Calculated properties

non-crystalline Ga-Zn oxide of metal composition Ga:Zn = 1:5, O atom (neighbours Ga at 1.82 Å (which has 4 O), Zn at 1.96 Å (4 O), Zn at 1.97 Å (4 O)), melt-quench model no. 4, without defects, 1 eV smearing, energy calibration from the experimental ZnO peak position
functional: LAK with a full core hole on r2SCAN geometries
remark: such values missed their lab check; a learned potential made the glass
O K-edge absorption onset at a cross section of 0.25 Mb: 531.94 eV
O K-edge absorption centroid position in the 528–548 eV window: 538.42 eV
O K-edge XAS peak position (1st of 2 peaks): 534.8 eV
energy of the 2nd of 2 maxima in the oxygen K-edge X-ray absorption spectrum: 542.8 eV

ZnO (P63mc) with Ti on 1.39% of the Zn sites (5.9×10²⁰ cm⁻³), periodic array of neutral dopants, at the undoped r2SCAN lattice, no spin-orbit coupling
functional: TASK on r2SCAN geometries
remark: the same calculation in HSE06 missed its lab check
optical band gap widening of the undoped host with the same number of electrons in the rigid-band model: 1.281 eV
electron effective mass from the plasma frequency (undoped host, rigid bands, same n): 0.460 m_0
unscreened free-carrier plasma energy from rigid filling of the undoped host's conduction bands to the same electron concentration: 1.88 eV

non-crystalline In-Zn oxide of metal composition In:Zn = 1:3, O atom (bonded to 2 In and 1 Zn; 3.20 Å from the defect) at an O vacancy (charge +2; the missing O was bonded to 4 Zn; nearest metals Zn at 1.9 Å, Zn at 2.1 Å, Zn at 2.4 Å, Zn at 2.9 Å and Zn at 2.9 Å)
functional: r2SCAN
remark: such values missed their lab check; a learned potential made the glass
¹⁷O quadrupolar coupling constant C_Q: 5.11 MHz
asymmetry parameter of the nuclear quadrupole interaction: 0.79

amorphous In-Ga-Zn oxide (In:Ga:Zn = 2:1:3), O atom (bonded to 2 In, 1 Ga and 1 Zn; 3.08 Å from the defect) at an O vacancy holding one H (charge -1; as H on metal; the missing O was bonded to 2 In and 1 Ga; nearest metals In at 1.9 Å, Ga at 1.9 Å, In at 2.4 Å, Zn at 2.6 Å and Zn at 3.3 Å)
functional: r2SCAN
remark: such values missed their lab check; a learned potential made the glass; it may ionize in a larger cell; metals trap two of the electrons, and in HSE06 such forms are almost never as stable as charge +1
¹⁷O quadrupolar coupling constant C_Q: 3.72 MHz
asymmetry parameter of the nuclear quadrupole interaction: 0.88

hexagonal La2O3 (P-3m1), Si on La's site next to Zr on La's site, charge +1, spin 1/2, about Cs symmetry, nucleus: Si with 4 O at 1.64 to 1.70 Å, 1 Zr at 3.09 Å and 2 La at 3.23 Å, part of the defect, 3.09 Å from the atom with the most spin
functional: DD-PBE0 on HSE06 geometries
remark: this charge is never the stable one; the isotropic part lacks core polarization
Si-29 contact hyperfine constant: -39.7 MHz
²⁹Si dipolar hyperfine coupling T (A∥ = a_iso + 2T): -0.43 MHz

splitting of surface-bound WOF4 into adsorbed WOF3 and one fluorine adatom on the silicon-terminated (112) face of tetragonal WSi2 precovered with 6.4 chlorine atoms per square nanometer, cell cross-section 1.24 nm^2
functional: RPBE//rev-vdW-DF2
remark: the layer has a lower arrangement that the search missed; the surface itself rearranges; may include a further rebuilding of the surface
transition-state level on the energy profile, with the gas-phase reactant as zero: 1.23 eV

amorphous indium gallium zinc oxide with an atomic ratio of In:Ga:Zn = 1:1:2, O atom (bonded to 2 In and 1 Ga; 3.56 Å from the defect) at an O vacancy holding one H (charge -1; as H on metal; the missing O was bonded to 1 In, 1 Ga and 2 Zn; nearest metals In at 1.6 Å, Ga at 1.6 Å, Zn at 2.5 Å, Ga at 2.9 Å and Zn at 2.9 Å)
functional: LAK on r2SCAN geometries
remark: such values missed their lab check; a learned potential made the glass; metals trap two of the electrons, and in HSE06 such forms are almost never as stable as charge +1; the sign means little, as η is near 1
¹⁷O quadrupolar coupling constant C_Q: -3.78 MHz

amorphous In-Ga oxide (In:Ga = 1:1), O atom (of a hydroxyl; neighbours Ga at 2.12 Å (which has 4 O), In at 2.15 Å (6 O), In at 2.24 Å (6 O); H at 0.978 Å; 0.98 Å from the defect) at an O vacancy holding two H (charge +2; as one H on metal and a hydroxyl; the missing O was bonded to 2 In and 2 Ga; nearest metals Ga at 2.0 Å, In at 2.3 Å, Ga at 2.3 Å, In at 3.0 Å and In at 3.3 Å)
functional: r2SCAN ΔSCF
remark: a learned potential made the glass; without the cell's charged background, about 0.2 eV higher per unit of positive charge
O 1s chemical shift in binding energy, referenced to the average of all O sites in the defect-free film: 1.22 eV

β-Si3N4(0001) terminated with 6.0 NH2 and 6.0 NH groups per nm², reaction N-SiH(NMe2)2* + NH2 → N-SiH(NMe2)(NMeCH2)* + NH3 (hydrogen abstraction by a radical; following N-H* + SiH(NMe2)3 → N-SiH(NMe2)2* + HNMe2; the grafted Si is bonded to one NH of the surface), slab area 1.50 nm² per cell
functional: HSE06-D3(BJ)//r2SCAN+rVV10 with a ωB97M-V cluster correction
remark: not checked against measurements; a lower path may exist
ΔE‡ relative to the adsorbed reactants: 0.10 eV
transition-state energy relative to the separated reactants: 0.13 eV
reverse activation energy relative to the adsorbed products: 1.05 eV
effective activation barrier E_eff (maximum height of any state above any preceding state, desorption included): 0.17 eV

the reaction NH3* → NH2* + H* on Ir(111) precovered with 2.5 Me-amd per nm², 1.61 nm² cell, Me-amd: N,N'-dimethylacetamidinate
functional: RPBE//rev-vdW-DF2
remark: not checked against measurements
reaction energy E_rxn, non-interacting separate adsorbates: 0.21 eV

bare Co(0001), ordered monolayer of the thiol C11H25NS (R-SH → RS* + ½ H2, R = 11-aminoundecyl)
functional: BEEF-vdW on rev-vdW-DF2 geometries
remark: not checked against measurements; a small difference, which magnifies errors
energy change per molecule added on taking the packing density from 3.81 to 4.76 per nm² (negative if energy is released): -1.6 eV
energy change per molecule added on taking the packing density from 4.76 to 5.44 per nm² (negative if energy is released): -2.1 eV

amorphous In-Ga oxide (In:Ga = 1:2), O atom (bonded to 3 Ga; 2.57 Å from the defect) at an O vacancy (charge +2; the missing O was bonded to 2 Ga; nearest metals Ga at 1.9 Å, Ga at 2.7 Å, Ga at 2.8 Å, In at 2.8 Å and Ga at 3.1 Å)
functional: HSE06 on r2SCAN geometries
remark: such values missed their lab check; a learned potential made the glass
¹⁷O quadrupolar coupling constant C_Q: 6.83 MHz

Pt(111) clean surface, reaction NH2* → NH* + H* (ligand's decomposition on a metal; following NH3 → NH2* + H), periodic surface cell, 1.07 nm²
functional: RPBE//r2SCAN+rVV10
remark: not checked against measurements; its electronic state is in doubt
barrier height: 1.34 eV
activation energy for the back reaction: 0.99 eV

(101) surface of α-cristobalite SiO2 with 4.9 Q³ silanols/nm², band of the Hf-O stretch of OH bonded to Hf (the highest in wavenumber of 3 such; one mode per cell) at the reacting site after the step O-HfCl(OH)2* + H2O → O-Hf(OH)3* + HCl (earlier: HfCl4 binds at O-H and loses Cl as HCl, then H2O replaces the grafted group's Cl with OH, releasing HCl (twice)), supercell cross-section 1.6 nm²
functional: r2SCAN+rVV10
remark: the product may have lower forms
⟨d⟩ of the stretching bonds: 1.919 Å
bond-parallel Cartesian force constant k_∥ between the two bonded atoms: 24.9 eV/Å²

hydroxylated wurtzite ZnO(0001) with 5.6 bridging OH/nm², reaction O-H* + Ga(NMe2)3 → O-Ga(NMe2)2* + HNMe2 (first ligand exchange), periodic surface cell, 1.08 nm²
functional: HSE06-D3(BJ)//r2SCAN+rVV10
remark: not checked against measurements; a more strongly bound state lies off this path; the polar slab has an unscreened field
E_ads of the unreacted molecule (negative = bound): -2.71 eV

amorphous indium gallium zinc oxide with an atomic ratio of In:Ga:Zn = 5:1:6, O atom (neighbours Zn at 1.96 Å (which has 5 O), Zn at 1.98 Å (3 O), Zn at 1.99 Å (5 O), Zn at 2.30 Å (5 O), Zn at 2.44 Å (5 O); 3.79 Å from the defect) at an O vacancy holding one H (charge -1; as H on metal; the missing O was bonded to 2 In and 2 Zn; nearest metals Zn at 2.0 Å, In at 2.0 Å, Zn at 2.2 Å, In at 2.4 Å and Zn at 3.1 Å)
functional: r2SCAN ΔSCF
remark: not checked against measurements; a learned potential made the glass; it may ionize in a larger cell; metals trap two of the electrons, and in HSE06 such forms are almost never as stable as charge +1; without the cell's charged background, about 0.2 eV higher per unit of positive charge
O 1s chemical shift in binding energy, referenced to the average of all O sites in the defect-free film: -1.04 eV

reaction Rh(C2H4)2(acac)* → Rh(C2H4)2* + acac* on Rh(211) precovered with 7.9 NH per nm², 1.78 nm² cell, acac: acetylacetonate
functional: rev-vdW-DF2
remark: this method missed its lab check on clean surfaces' barriers
barrier height from the adsorbed reactant to the transition state: 1.88 eV
transition-state level on the energy profile, with the gas-phase reactant as zero: 0.63 eV

AlSb, B interstitial (B_i)
functional: HSE06
B–Al nearest-neighbour bond length for charge -2: 2.09 Å

H_i near the Al2SiO5/GaN(0001) interface, 3.9 Å inside GaN from interface 1, where its (0001) Ga face meets Al2SiO5, bonds to 1 N in charge state +1 and to 3 Ga in charge state -1
functional: HSE06
remark: one site in one model; its depth differs with its charge; this method missed its lab check; includes rebonding
mass-weighted structural difference between the equilibrium geometries in charge states +1 and -1: 7.4 amu^½ Å

the reaction SiH3CH3* → CH3* + SiH3* on Co/Si-terminated CoSi(100) precovered with 2.6 acac per nm², 1.56 nm² cell, acac: acetylacetonate
functional: RPBE//rev-vdW-DF2
remark: not checked against measurements
reaction energy E_rxn, non-interacting separate adsorbates: 1.28 eV

regular Si atom (as a self-trapping site) near the interface of SiO2 on Si(110), 4.0 Å into the amorphous SiO2 from interface 2, at a site bonded to 4 O, Fermi level at the VBM of Si
functional: HISS
remark: one site in one model; not checked against measurements
relative formation energy at q = 0, referenced to the neutral site as built: 0.00 eV

regular Si-Si bond + H, near the SiO2/Si0.75Ge0.25(001) interface (Si0.75Ge0.25 strained to Si), 1.5 Å deep in Si0.75Ge0.25, measured from interface 1
functional: r2SCAN
remark: one site in one model; the passivant doesn't stay bonded at the defect; the defect moves or rebonds away from this site; not checked against measurements
passivation reaction energy E_r (products minus reactants) using H2 molecules as the reference, with the Fermi level halfway between the Si0.75Ge0.25 band edges: 0.20 eV

the aqueous cleavage of the Si-N bond of Si(NH2)2(OH)-NH2 (a cluster model of silicon nitride) by HO2⁻ (keeping its O-O bond), 3 further explicit waters, etchant at 1 mol/L, associative path
functional: ωB97M-V/C-PCM//B3LYP-D4
remark: this method missed its lab check; the change with temperature is unreliable; ωB97M-V's Si-N barriers are far below those from measured etch rates
log10 of the pseudo-first-order Eyring rate constant per bond in s⁻¹ at 80 °C and 1 mol/L etchant: 5.4

hydroxylated α-Al2O3(0001) surface with 15.3 bridging OH groups per nm², band of the antisymmetric Ru-C stretch of C bonded to O and Ru (mixed with the skeletal bend at Ru bonded to six C and O; rock of CH3 bonded to C; the lower in wavenumber of 2 such; one mode per cell) at the reacting site after the step Ru(dmbd)(CO)3 → Ru(dmbd)(CO)2* + CO (dmbd = 2,3-dimethylbutadiene), supercell cross-section 1.4 nm²
functional: PBEsol
remark: the product may have lower forms
⟨d⟩ of the stretching bonds: 1.869 Å

H3O⁺-assisted hydrolysis of Si(OH)2F–OSi(OH)3 (a cluster mimicking SiO2) at the Si–O bond in water, associative attack at 1 molar etchant, with 4 more water molecules included explicitly
functional: ωB97M-V/SMD//B3LYP-D4
remark: this method missed its lab check; probably too high, as the hydronium must stay beside the bond
electronic energy of the pre-reaction complex with respect to the separated reactants: -60.5 kJ mol⁻¹
electronic energy of the first saddle point (Si–O bond formation) measured from the separated reactants: -30.3 kJ mol⁻¹
electronic energy of the hydrogen-transfer transition state (TS2) referenced to the infinitely separated reactants: -22.9 kJ mol⁻¹
electronic energy change on forming the second intermediate (an adduct) from the isolated reactants: -28.9 kJ mol⁻¹
ΔE(TS3, H transfer) relative to isolated reactants: -11.5 kJ mol⁻¹
electronic energy of INT3 (adduct) relative to the separated reactants: -21.1 kJ mol⁻¹

(10-10) surface of GaN with one NH2 group bound to each outermost gallium atom and one hydrogen atom to each outermost nitrogen atom, C atom (in C5H7O2, which has no bond to the surface; bonded to O and 2 C; one of 2 alike) of reacted acetylacetone (enol) (split into C5H7O2 (with no bond to the surface) and H (on N)), adsorbate coverage of 1.01 per nm²
functional: r2SCAN+rVV10
remark: other products may be lower
interatomic distance between bonded C and O atoms: 1.27 Å
C-C bond length (min): 1.40 Å
max. C-C bond distance: 1.51 Å
vertical position with respect to the top non-H surface atom prior to adsorption: 1.9 Å

reaction RuF* → Ru* + F* on Ru/Si-terminated CsCl-type RuSi(110) precovered with 14.4 Ru per nm², cell cross-section 0.97 nm^2
functional: rev-vdW-DF2
remark: this method missed its lab check on clean surfaces' barriers; the surface itself rearranges; the program warned about an electronic state
barrier height from the adsorbed reactant to the transition state: 0.72 eV
reverse E_a relative to isolated adsorbed products: 0.85 eV
E_TS(covered) − E_TS(clean), both relative to the gas phase: -2.03 eV

cubic V (No. 229), [111] tensile deformation with full transverse and shear relaxation
functional: r2SCAN
remark: past the first instability in r2SCAN
[1-10] lateral strain at a longitudinal tensile strain of 27.5%: -7.7 %
[1-10] lateral strain at a longitudinal tensile strain of 30%: -8.1 %
[1-10] lateral strain at a longitudinal tensile strain of 32.5%: -8.5 %
[1-10] lateral strain at a longitudinal tensile strain of 35%: -8.9 %
[1-10] lateral strain at a longitudinal tensile strain of 37.5%: -9.4 %
[1-10] lateral strain at a longitudinal tensile strain of 40%: -9.8 %

amorphous indium gallium zinc oxide with an atomic ratio of In:Ga:Zn = 3:1:1, O atom (neighbours Zn at 2.10 Å (which has 4 O), In at 2.10 Å (5 O), In at 2.18 Å (5 O), In at 2.24 Å (6 O)), melt-quench model no. 5, without defects, 1 eV smearing, energy calibration from the experimental ZnO peak position
functional: r2SCAN with half a core hole
remark: such values missed their lab check; a learned potential made the glass
O K-edge absorption onset at a cross section of 0.25 Mb: 531.06 eV
O K-edge absorption centroid position in the 528–548 eV window: 538.72 eV
O K-edge XAS peak position (1st of 4 peaks): 533.5 eV
energy of the 2nd of 4 maxima in the oxygen K-edge X-ray absorption spectrum: 537.7 eV
energy position of peak 3 of 4 in the O K-edge absorption spectrum: 540.6 eV
oxygen K-edge absorption peak energy (4th of 4 peaks): 545.2 eV

interstitial H in amorphous In-Ga-Sn-Zn oxide (In:Ga:Sn:Zn = 2:1:1:2), averaged over O sites with 1 In + 2 Sn neighbours
functional: r2SCAN
remark: a learned potential made the glass; not checked against measurements
ΔE vs the average O site for the +1 charge state: 0.16 eV

Si4O5N2 on (001)-oriented Si, added F atom (bonded to 1 Si at 1.62 Å; 0.6 Å into the Si from the interface) at a regular Si-Si bond with added F (charge 0; spin moment 1 μB; 0.9 Å into the Si from the interface) in a stack
functional: r2SCAN ΔSCF on HSE06 geometries
remark: atoms' shifts narrowly missed their lab check; one small model of the interface; the mean of any spin-split line; a bond of the stack has broken
F 1s BE (vs. Si VBM, calibrated to one measured peak): 685.60 eV

orthorhombic Al6Re (No. 63), C-vacancy pair (C_i–V_Re)
functional: PBEsol + defect scattering theory
remark: not checked against measurements; only the initial slope, as a whole at.% may add far less; a host atom left its site as it relaxed; may depend on the cell's size
direction-averaged residual resistivity per atomic percent in the dilute limit: 182 μΩ cm per at.%